CoNiO2 (R-3m) (transition: Curie) was studied in r²SCAN linear response, Monte Carlo, where its Curie point from linear-response theory equals 453 K.

Measurements on Fe2NiO4 (trevorite, Fd-3m) find a Curie temperature of 585 °C. Within r²SCAN linear response, Monte Carlo, inverse spinel Fe2NiO4 (Imma) (transition: Curie) is found to have a Curie point from linear-response theory of 878 K.

Within r²SCAN linear response, Monte Carlo, MnGeTe3 (R-3) (transition: Curie) is found to have a Curie point from linear-response theory of 269 K.

Within PBE linear response, Monte Carlo, CoSeS (P2_13) (transition: Curie) is found to have a Curie point from linear-response theory of 333 K.